| Formula | Symmetry | Case | Method | Remark | Calculated bandgap [eV] | lab value |
|---|---|---|---|---|---|---|
| GeSb2Te4 | - | free-standing 2D crystal, +1% uniaxial strain along the shortest lattice vector | DFT-r2SCAN | doubtful: the k-points may have missed a band edge, or a crossing of bands | 0.48 | - |
| C4H12Br6O4Ta2 | P-1 | -1.5% isotropic strain within the (001) plane | rVV10 | - | 2.39 | - |
| C4H12Si | Pnma | at 8 GPa | DD-r2SCANH | - | 9.60 | - |
| ordered CdAl0.5In1.5S4 | R-3m | - | DD-RSH-CAM | - | 2.86 | - |
| ordered LuTe0.5S0.5 | R-3m | - | HSEsol+SOC | - | 0.00 | - |
| Sr2ZrBiO6 | P2_1/c | uniaxial [010] strain of +1.5%, laterally clamped | DFT-r2SCAN | - | 0.00 | - |
| Fe3CoSi4 | R3 | - | OFR2 | - | 0.00 | - |
| C6H8I4Hg2N2 | P-1 | at 8 GPa | HSE12 | - | 2.50 | - |
| ordered Ga0.2Al0.8As | I-4m2 | +2% strain applied along the [110] axis | DFT-HSE06 | - | 2.02 | - |
| LaAuPb | P6_3mc | applied [1-100]–[0001] shear of +0.75% | DFT-PBEsol | - | 0.00 | - |
| Hf3Ni4Ge4 | Immm | - | DFT-r2SCAN | - | 0.00 | - |
| TaNb6MoC4 | P3m1 | - | DFT (LDA) | - | 0.00 | - |
| SrCa2WN4 | Pmn2_1 | - | vdW-DF2 | - | 2.61 | - |
| B20 NiSi | P2_13 | applied [001]–[110] shear of +1.5% | DFT-r2SCAN | - | 0.00 | unstrained NiSi (Pnma): band gap 0 eV (metallic, no gap) |
| B2 PbS | - | at 1.5 GPa | DFT-HSE06 | - | 0.00 | PbS (Fm-3m) at ambient pressure: band gap 0.41 eV (bulk) |
| LaInHgS3 | Cmcm | +0.5% strain applied along the [100] axis | DFT-HSE06 | - | 1.29 | - |